Q: What does DFT (PBEsol) give for the band of the C-C stretch of CH bonded to two C and Hf (mixed with the bend of CH bonded to two C and Hf; C-C stretch of CH3 bonded to C; the 3rd highest in wavenumber of 3 such; 2 modes per cell) at the reacting site after the step O-H* + Hf(MeCp)2Me(OMe) → O-Hf(MeCp)2Me* + MeOH on (101) surface of α-cristobalite SiO2 with 4.9 Q³ silanols/nm² (cell area 1.6 nm²) (remark: not checked against measurements; the product may have lower forms)?
A: The infrared intensity (per cell, field normal to the surface) is 0.0 km/mol.

Task: estimate the DFT (PBEsol) result for the band of the rock of NH2 bonded to Si (the higher in wavenumber of 2 such; 2 modes per cell) at the reacting site after the step N-H* + HfCl4 → N-HfCl3* + HCl on β-Si3N4(10-10) with NH2 and NH coverages of 4.5 and 4.5 nm⁻² (cell area 1.3 nm²) (remark: not checked against measurements; the product may have lower forms; rough, from few k-points).
Answer: infrared intensity (per cell, summed over both in-plane directions) 430 km/mol

Task: estimate the r2SCAN+rVV10 result for the band of the rock of NH2 bonded to Hf and Si (one mode per cell) at the reacting site after the step N-H* + HfCl4 → N-HfCl3* + HCl on (2×1)-reconstructed Si(100) surface with each dimer capped by one NH2 and one H and all NH2 on the same side of the row (cell area 1.2 nm²) (remark: not checked against measurements; the product may have lower forms).
Answer: infrared intensity (per cell, field normal to the surface) 0.2 km/mol

Task: estimate the DFT (PBEsol) result for the band of the antisymmetric deformation of CH3 bonded to C (4 modes per cell) at the reacting site before the step ZnEt* → Zn* + Et* (earlier: ZnEt2 dissociates at its bond to Et) on Ru(0001) with no preadsorbed species (cell area 1.0 nm²) (remark: not checked against measurements).
Answer: infrared intensity (per cell, field normal to the surface) 3.1 km/mol